[r²SCAN] BaIn2Mg2Sc (space group #164): calculated band gap = 0.00 eV
[OFR2] Al3Cu2Ti (space group #123): calculated band gap = 0.00 eV
[HISS] BaCd4Ga2In2Sr (space group #38): volume = 26.3 Å³/atom
[v2-sregTM] Fe4Al3 (space group I4/mmm), +4.5% uniaxial strain along [001]: magnetic moment = 1.24 μB/atom
[PET-MAD-S 1.6 (machine-learned potential)] NbPt (space group Amm2), +1% uniaxial strain along [001], other dimensions held (remark: without LO-TO splitting): highest zone-center phonon = 211 cm-1
[r²SCAN50] Ge2MnSeTe2 (space group #156) (remark: not the ground state): magnetic moment = 0.83 μB/atom
[r²SCAN] HgK2Se (space group #225): lowest optical phonon at the zone centre (negative if imaginary) = 50.67 cm⁻¹
[rev-vdW-DF2] LaPdTe (space group #187): calculated band gap = 0.00 eV